| formula | symmetry | case | functional | remark | result |
|---|---|---|---|---|---|
| cubic RhAl | Pm-3m | freestanding 1.12-nm-thick (111)-oriented thin film, 13-layer slab, Al-terminated on both sides | RPBE on rescaled r2SCAN geometries | - | N(EF) 0.500 states/(eV atom) |
| hexagonal WC | P-6m2 | free-standing [10-10] NW (diameter 0.65 nm), wire stoichiometry W8C8, 16 atoms in the 1D unit cell | PBEsol on rescaled r2SCAN geometries | functionals differ widely on its moments | electronic DOS per atom at the Fermi energy (smearing applied, Fermi energy in the bandgap) 0.0097 states/(eV atom) |
| cubic Al | Fm-3m | free-standing [111] NW (diameter 1.58 nm), periodic cell containing 85 atoms | PBEsol on rescaled r2SCAN geometries | - | N(EF) 0.475 states/(eV atom) |
| Al4Ca | I4/mmm | antisite disorder, long-range order parameter 0.75, where 1 is ordered and 0 random | PBEsol | the lattice partly rebuilt itself on relaxing; a cell changed shape, which a film might not allow | N(EF) 0.38 states/(eV atom); ΔE per atom with respect to the ideal crystal 0.077 eV/atom |